According to HSE06-D3(BJ), the band of the antisymmetric Al-O stretch of O bonded to three Al and Mo (mixed with the Al-F stretch of F bonded to Al and Mo; the lower in wavenumber of 2 such; one mode per cell) at the reacting site after the step MoF6 → MoF5* + F* on Al2O3(0001) (α phase, bare surface) (in-plane cell area of 1.4 nm²) (remark: not checked against measurements; the product may have lower forms; less sure, as it couples to atoms that were held) has an infrared intensity (per cell, field normal to the surface) of 4.0 km/mol.
At the HSE06 level, Cr_La in hexagonal lanthanum oxide (P-3m1) (spin magnetic moments of 1 and 2 μB in charge states +2 and +1, respectively) (remark: the carrier changes its orbital on the way; the host also self-traps holes; from an extrapolated curve; such barriers missed their lab check, and real ones can be far lower) shows a classical capture barrier from the configuration-coordinate curves (hole capture at charge +1) of 0.00 eV.
At the r2SCAN + harmonic transition-state theory level, C migration by the interstitial mechanism in Ta5N6 (P63/mcm) (at rest C takes a site of N and pushes that atom out, in the fastest direction, within the (001) plane, under 1 bar each of CH4 and H2, as if the solution stayed dilute and no compound formed) (remark: not checked against measurements; the real crystal is probably full of vacancies, unlike this ideal one) shows a log10 of the permeability in atoms/(m s) (100 °C) of -78.3, a log10 of the permeability in atoms/(m s) (400 °C) of -30.7 and a log10 of the permeability in atoms/(m s) (800 °C) of -8.4.
According to r²SCAN, an O atom (bonded to 4 In; 3.50 Å from the defect) at an O vacancy (charge 0; the missing O was bonded to 4 In; nearest metals In at 1.7 Å, In at 2.3 Å, In at 2.6 Å, In at 2.7 Å and Ga at 2.9 Å) in amorphous In-Ga oxide (In:Ga = 3:1) (remark: not checked against measurements; a learned potential made the glass; it may ionize in a larger cell; with the core hole its sign may differ) has an initial-state O 1s binding-energy shift (relative to its element's mean in the defect-free film) of 0.02 eV and an initial-state O 1s binding-energy shift (relative to the same atom without the defect) of -0.06 eV.
At the HSE06 level, a C_3≡Si• defect near the interface of SiO2 on the polar faces of 4H-SiC (0.8 Å into the 4H-SiC from interface 1, the Si face, (0001), of 4H-SiC against SiO2, total charge 0, reaction: among the atoms of Si-H + H2S, a step that breaks Si-H and S-H and forms Si-H, Si-S and O-H) (remark: one path at one site in one model; not checked against measurements) shows a reaction energy (final less initial state) of 0.90 eV.
At the r²SCAN level, an O atom (bonded to 1 In, 1 Ga and 1 Zn; 3.48 Å from the defect) at an O vacancy holding one H (charge -1; as H on metal; the missing O was bonded to 1 In, 1 Ga and 1 Zn; nearest metals Ga at 1.5 Å, Zn at 1.7 Å, In at 2.3 Å, Zn at 3.0 Å and Zn at 3.3 Å) in a-InGaZnO4 (low density, 5.24 g/cc) (remark: such values missed their lab check; a learned potential made the glass; it may ionize in a larger cell; metals trap two of the electrons, and in HSE06 such forms are almost never as stable as charge +1) shows a quadrupole coupling C_Q of ¹⁷O of 4.65 MHz and a field-gradient asymmetry η of 0.64.
According to r²SCAN, an ordered alloy formed by replacing 1 out of every 8 In atoms with Ge in indium phosphide (InP) (F-43m) (electrically neutral F-43m cell of In7GeP8, shear loading along [11-2] on (111), fully relaxed apart from the imposed shear) has a true shear stress (at 1.4% shear strain) of 0.30 GPa, a true shear stress (at 3.5% shear strain) of 0.72 GPa, a true shear stress (at 7% shear strain) of 1.31 GPa, a true shear stress (at 10.5% shear strain) of 1.75 GPa, a true shear stress (at 14% shear strain) of 2.15 GPa and a true shear stress (at 17.5% shear strain) of 2.53 GPa.
At the LC-ωPBE-D3(BJ)/SMD//B3LYP-D4 level, the cleavage of the Si–O bond in the Ga silicate model cluster Si(OH)3-OGa(OH)2(H2O) by aqueous HF (3 additional explicit water molecules, 1 M etchant, associative mechanism) (remark: this method missed its lab check; includes the metal's uptake of water; the metal may hold too few waters; forms with a further bridge, which can be much lower, were left out) shows a Gibbs energy of the product complex relative to the separated reactants (25 °C) of -4.4 kJ/mol.
At the r2SCAN-D4//ωB97X-D3(BJ) level, gaseous InF3(CO) (name: carbonyltrifluoroindium) (remark: not checked against measurements) shows an adiabatic electron affinity (the anion is in loosely held pieces) of 2.20 eV and an anion vertical detachment energy (the anion is in loosely held pieces) of 3.65 eV.
At the RPBE//r2SCAN+rVV10 level, the reaction Ni* + 2 F* + 2 CH3OH(g) → Ni vacancy + Ni(OCH3)2(g) + 2 HF(g) at a top Ni atom (originally bonded to 5 F) on NiF2(110) (1.20 nm² cell) (remark: r2SCAN+rVV10 missed its lab check on which materials etch) shows an overall reaction energy per atom removed of 2.86 eV.
According to TASK on r2SCAN+rVV10 geometries, (001)-oriented polar orthorhombic Hf0.5Zr0.5O2 (space group Pca2_1) between short-circuited (110)-oriented molybdenum electrodes (8 cation planes thick, ordered alloy, bcc Mo strained to fit the film, single domain, polarization counted from cubic fluorite, with Si in place of all the outermost cations at its top interface, polarized away from the top interface) (remark: not checked against measurements) has a shift of the top interface's electron barrier from the stoichiometric interface's of 0.06 eV.
At the harmonic transition-state theory on r2SCAN+rVV10//rev-vdW-DF2 level, adsorbed Co(CH2CHCH2)(CO)3 splitting into adsorbed Co(CO)3 and adsorbed CH2CHCH2 on the Si-terminated (111) facet of CoSi2, precovered with 5.4 CH3 nm⁻² (in-plane cell area 1.49 nm²) (remark: the same calculation in rev-vdW-DF2 missed its lab check on clean surfaces' barriers; the barrier may be far too high, as the path may not begin at the reactant's lowest pose; the surface itself rearranges; a lower path may have been missed; may be too fast, as any rise to the separated fragments isn't counted) shows a log10 of the reaction probability per collision from the gas (300 °C, if the layer doesn't block it) of -6.7.